{"compound": "amorphous InGaZnO4", "system": "Ga atom (bonded to 5 O; 3.18 Å from the defect) at interstitial H (charge -1; as H on metal; nearest metals Ga at 1.6 Å, In at 2.5 Å, In at 2.8 Å, In at 3.1 Å and Ga at 3.2 Å)", "method": "r²SCAN", "remark": "not checked against measurements; a learned potential made the glass; usually not the lowest form at this charge; without the cell's charged background, about 0.2 eV higher per unit of positive charge; with the core hole its sign may differ", "initial-state ΔBE(Ga 1s) vs. the Ga mean in the defect-free film [eV]": -0.13, "initial-state Ga 1s core-level binding energy shift relative to the same atom in the defect-free structure [eV]": -0.03}